First-principles data

- a free-standing (111) film of 5 cation layers cut from rhombohedral (R3) HfO2, indexed on a 5.1 × 5.1 × 5.1 Å cell, with 1 × (OH⁻ added on the positive face and H⁺ added on the negative face) per 44 Å² cell, faces named by its polarization as cut: r²SCAN+rVV10 (remark: not checked against measurements; the film left that phase as it relaxed, and what it became depends on the search) percent change in the distance between cation planes 1 and 2 with respect to the bulk (counting from the positively polarized surface) -1.5 %, percent change in the distance between cation planes 2 and 3 with respect to the bulk (counting from the positively polarized surface) -1.9 %, percent change in the distance between cation planes 3 and 4 with respect to the bulk (counting from the positively polarized surface) -1.6 %, percent change in the distance between cation planes 4 and 5 with respect to the bulk (counting from the positively polarized surface) -2.0 %
- a free-standing (001) film of 6 cation layers cut from polar orthorhombic (Pca21) ZrO2, polar axis c, with 2 NH3 taken up on each face per 27 Å² cell, faces named by its polarization as cut: r²SCAN+rVV10 (remark: not checked against measurements; the film left that phase as it relaxed, and what it became depends on the search) percent change in the distance between cation planes 1 and 2 with respect to the bulk (counting from the positively polarized surface) -10.1 %, percent change in the distance between cation planes 2 and 3 with respect to the bulk (counting from the positively polarized surface) 12.0 %, percent change in the distance between cation planes 3 and 4 with respect to the bulk (counting from the positively polarized surface) -8.9 %, percent change in the distance between cation planes 4 and 5 with respect to the bulk (counting from the positively polarized surface) 11.8 %, percent change in the distance between cation planes 5 and 6 with respect to the bulk (counting from the positively polarized surface) -8.7 %